First-principles data

Within HSE06, F replacing O next to As replacing Si (F_O–As_Si) in alpha-quartz SiO₂ (charge +1, spin 1/2, about C1 symmetry) (remark: this charge is never the stable one) is found to have a N↑ − N↓ summed over all As atoms of 0.41 electrons, a N↑ − N↓ summed over all F atoms of 0.00 electrons, a N↑ − N↓ summed over all O atoms of 0.59 electrons and a N↑ − N↓ summed over all Si atoms of 0.01 electrons.